Simulation summary

[DFT (LDA)] orthorhombic palladium monogermanide, (010) facet, 3.6 Å film: density of states within about 0.4 eV of the Fermi energy = 0.558 states/eV per atom
[DFT (PBEsol)] wurtzite indium(III) nitride (P63mc), silicon incorporated on the nitrogen sublattice (Si(N)), under -1.5% of biaxial strain in the (0001) plane, 1 in 18: a-axis lattice constant = 3.478 Å, cell parameter along the c axis = 5.935 Å, ⟨d_NN⟩ (dopant site, 4-fold coordination) = 2.448 Å, change in average atomic volume = 2.434 %
[SevenNet-l3i5 (machine-learned potential)] Ta3Co3Ge2Si (P-62m): Hill shear modulus = 67.81 GPa, Young's modulus E in the Hill approximation = 183.2 GPa, elastic stiffness constant C11 = 268.3 GPa, elastic stiffness constant C12 = 149.5 GPa, elastic stiffness constant C13 = 181.1 GPa, elastic stiffness constant C33 = 297.5 GPa
[rev-vdW-DF2] calcium chloride (CaCl2) (R-3m), 2D sheet, 1 layer: formation enthalpy = -2.56 eV/atom